Calculated properties

The etch step (*Si)(*SiH)2SiH + HF(g) + NH3(g) → (*Si)(*SiH)2SiF + H2(g) + NH3(g) (HF replacing H, with NH3 as the proton's relay) on H-terminated Si(110) (one H per surface Si atom) (simulation cell of 1.25 nm²) was studied in r²SCAN+rVV10, where its Si-F distance at the transition state (a bond that the reaction forms) equals 1.69 Å, its N-H distance at the transition state (a bond that the reaction forms) equals 1.02 Å, its H-H distance at the transition state (a bond that the reaction forms) equals 1.11 Å, its scissile F–H bond length in the transition structure equals 2.42 Å, its scissile N–H bond length in the transition structure equals 1.20 Å and its scissile Si–H bond length in the transition structure equals 1.66 Å.
The etch step (*O)Si(CH3)3 + HF(g) → (*O)SiF(CH3)2 + CH4(g) (HF replacing CH3) on α-cristobalite SiO2(101) with 2.4 OSiMe3 and 2.4 OH per nm² (1.63 nm² cell) was studied in r²SCAN+rVV10, where its silicon-fluorine distance in the transition-state geometry, for the bond that forms equals 2.03 Å, its carbon-hydrogen distance in the transition-state geometry, for the bond that forms equals 1.28 Å, its r(F-H) at the TS, bond broken equals 1.25 Å, its r(Si-C) at the TS, bond broken equals 2.15 Å and its lower limit of the imaginary vibrational frequency at the transition state equals 722 cm^-1.